Computed values

Si4O5N2 (amorphous), one H2 molecule, at one cell's bottleneck, in a ring of 7 Si, 4 N and 3 O atoms, centred 2.22 Å from the nearest atom of the undisturbed glass, closest contact H to O 2.25 Å, at the transition state / r2SCAN+rVV10 (remark: a learned potential made the glass) / net molecular charge (Bader) 0.00 e / intramolecular bond length 0.743 Å / maximum host-atom displacement 0.17 Å / host strain energy 0.07 eV
OSG (SiCOH) with one methyl group per Si atom (modeled as Si22C22O33H66), one Cl2 molecule, at rest in the lowest-energy site of one cell, centered 1.9 Å from the nearest atom of the pristine glass, shortest contact Cl–H 2.66 Å / r2SCAN+rVV10 (remark: the glass is a bond-switching model; for the intact gas, which may also react with the glass) / net molecular charge (Bader) -0.02 e / intramolecular bond length 1.989 Å / maximum host-atom displacement 1.28 Å / host strain energy 0.17 eV
MgAl2O4 (amorphous), one H2O molecule, at rest in the lowest-energy site of one cell, centered 2.03 Å from the nearest atom of the pristine glass, shortest contact H–O 1.47 Å / r2SCAN+rVV10 (remark: a learned potential made the glass; bonds of the glass change; for the intact gas, which may also react with the glass) / net molecular charge (Bader) -0.11 e / maximum bond length in the molecule 1.012 Å / maximum host-atom displacement 0.59 Å / host strain energy 0.74 eV
As2Se3 (amorphous), one NH3 molecule, at rest in the lowest-energy site of one cell, centered 2.76 Å from the nearest atom of the pristine glass, shortest contact N–As 2.42 Å / r2SCAN+rVV10 (remark: a learned potential made the glass) / net molecular charge (Bader) 0.11 e / maximum bond length in the molecule 1.023 Å / maximum host-atom displacement 0.78 Å / host strain energy 0.20 eV
amorphous Si40O70 (SiOₓ, x = 1.75), one triplet O2 molecule, at one cell's bottleneck, in a ring of 7 Si and 6 O atoms, centred 2.16 Å from the nearest atom of the undisturbed glass, closest contact O to O 2.48 Å, at the transition state / r2SCAN+rVV10 (remark: the glass is a bond-switching model; the search can miss sites where the gas takes an electron or reacts) / net molecular charge (Bader) -0.05 e / spin population on the molecule normalised to that of the free molecule 0.98 / intramolecular bond length 1.227 Å / maximum host-atom displacement 0.39 Å / host strain energy 0.29 eV
amorphous hydrogenated silicon-rich nitride (SiN:H) with 13 atomic percent hydrogen (simulation cell Si52N56H16), one HF molecule, at rest in the lowest-energy site of one cell, centered 2.29 Å from the nearest atom of the pristine glass, shortest contact H–N 1.62 Å / r2SCAN+rVV10 (remark: the glass is a bond-switching model; for the intact gas, which may also react with the glass) / net molecular charge (Bader) -0.09 e / intramolecular bond length 0.990 Å / maximum host-atom displacement 0.28 Å / host strain energy 0.10 eV
amorphous SnO2, one H2 molecule, at one cell's bottleneck, in a ring of 4 Sn and 4 O atoms, centred 1.82 Å from the nearest atom of the undisturbed glass, closest contact H to O 1.87 Å, at the transition state / r2SCAN+rVV10 (remark: a learned potential made the glass; bonds of the glass change; for the intact gas, which may also react with the glass) / net molecular charge (Bader) -0.02 e / intramolecular bond length 0.746 Å / maximum host-atom displacement 0.87 Å / host strain energy 0.57 eV / host distortion energy retained after the gas is removed 0.14 eV
GeSe (amorphous), one N2 molecule, at one cell's bottleneck, in a ring of 9 Ge and 6 Se atoms, centred 2.09 Å from the nearest atom of the undisturbed glass, closest contact N to Ge 2.50 Å, at the transition state / r2SCAN+rVV10 (remark: a learned potential made the glass; a lower path may be missing; the top is approximate, as no saddle converged) / net molecular charge (Bader) -0.22 e / intramolecular bond length 1.126 Å / maximum host-atom displacement 0.73 Å / host strain energy 0.96 eV
Sc2O3 (amorphous), one N2 molecule, at rest in the lowest-energy site of one cell, centered 2.39 Å from the nearest atom of the pristine glass, shortest contact N–Sc 2.44 Å / r2SCAN+rVV10 (remark: a learned potential made the glass; for the intact gas, which may also react with the glass) / net molecular charge (Bader) -0.19 e / intramolecular bond length 1.120 Å / maximum host-atom displacement 0.21 Å / host strain energy 0.25 eV
Na2Si2O5 (amorphous), one triplet O2 molecule, at one cell's bottleneck, in a ring of 3 Na, 3 Si and 6 O atoms, centred 1.8 Å from the nearest atom of the undisturbed glass, closest contact O to Na 2.35 Å, at the transition state / r2SCAN+rVV10 (remark: a learned potential made the glass; bonds of the glass change; the search can miss sites where the gas takes an electron or reacts; one of the path's saddles is unconfirmed, so the barrier may be too low) / net molecular charge (Bader) -0.12 e / spin population on the molecule normalised to that of the free molecule 0.95 / intramolecular bond length 1.231 Å / maximum host-atom displacement 0.74 Å / host strain energy 0.54 eV
amorphous Si44O66 (SiOₓ, x = 1.5), one HF molecule, at one cell's bottleneck, in a ring of 14 Si and 12 O atoms, centred 3.04 Å from the nearest atom of the undisturbed glass, closest contact H to O 2.68 Å, at the transition state / r2SCAN+rVV10 (remark: the glass is a bond-switching model; a lower path may be missing) / net molecular charge (Bader) -0.01 e / intramolecular bond length 0.932 Å / maximum host-atom displacement 0.05 Å / host strain energy 0.02 eV
GeSe2 (amorphous), one NH3 molecule, at one cell's bottleneck, in a ring of 10 Ge and 10 Se atoms, centred 2.37 Å from the nearest atom of the undisturbed glass, closest contact N to Se 2.65 Å, at the transition state / r2SCAN+rVV10 (remark: a learned potential made the glass; the top is approximate, as no saddle converged) / net molecular charge (Bader) 0.05 e / maximum bond length in the molecule 1.020 Å / maximum host-atom displacement 0.56 Å / host strain energy 0.26 eV
amorphous SiBCN with 8% H (modelled as Si28B24N54C8H10), one NO molecule, at one cell's lowest site, centred 2.7 Å from the nearest atom of the undisturbed glass, closest contact O to H 2.48 Å, at rest / r2SCAN+rVV10 (remark: the glass is a bond-switching model; the search can miss sites where the gas takes an electron or reacts; for the intact gas, which may also react with the glass) / net molecular charge (Bader) -0.12 e / spin population on the molecule normalised to that of the free molecule 0.96 / intramolecular bond length 1.173 Å / maximum host-atom displacement 0.05 Å / host strain energy 0.01 eV
LaAlO3 (amorphous), one H2 molecule, at one cell's bottleneck, in a ring of 2 Al, 2 La and 4 O atoms, centred 1.13 Å from the nearest atom of the undisturbed glass, closest contact H to O 1.87 Å, at the transition state / r2SCAN+rVV10 (remark: a learned potential made the glass; bonds of the glass change; for the intact gas, which may also react with the glass) / net molecular charge (Bader) -0.06 e / intramolecular bond length 0.756 Å / maximum host-atom displacement 1.06 Å / host strain energy 0.60 eV
amorphous TiSi2O6, one CH4 molecule, at one cell's lowest site, centred 3.01 Å from the nearest atom of the undisturbed glass, closest contact H to O 2.42 Å, at rest / r2SCAN+rVV10 (remark: a learned potential made the glass) / net molecular charge (Bader) 0.00 e / maximum bond length in the molecule 1.094 Å / maximum host-atom displacement 0.09 Å / host strain energy 0.02 eV
Nb2O5 (amorphous), one N2 molecule, at one cell's bottleneck, in a ring of 6 Nb and 6 O atoms, centred 1.72 Å from the nearest atom of the undisturbed glass, closest contact N to O 2.41 Å, at the transition state / r2SCAN+rVV10 (remark: a learned potential made the glass) / net molecular charge (Bader) -0.06 e / intramolecular bond length 1.115 Å / maximum host-atom displacement 0.80 Å / host strain energy 0.95 eV
CaMgSi2O6 (amorphous), one H2O molecule, at rest in the lowest-energy site of one cell, centered 2.2 Å from the nearest atom of the pristine glass, shortest contact H–O 1.43 Å / r2SCAN+rVV10 (remark: a learned potential made the glass; for the intact gas, which may also react with the glass) / net molecular charge (Bader) -0.07 e / maximum bond length in the molecule 1.035 Å / maximum host-atom displacement 0.29 Å / host strain energy 0.47 eV